Simulation summary

crystal  system  functional  remark  net spin moment (charge state +1) [μB]  length of the C atom's shortest bond, to O (charge state +1) [Å]  intrinsic atomic orbital (IAO) charge of the C atom (charge state +1) [e]  largest Hirshfeld spin of one atom, on O (charge state +1) [μB]
carbon interstitial (C_i) in the vicinity of the SiO2–4H-SiC(11-20) interface  0.9 Å into the amorphous SiO2 from interface 1, bonded to 1 C + 1 O at charge +2, bonded to 1 O at charge -2  HSE  one site in one model  1  1.182  0.23  0.39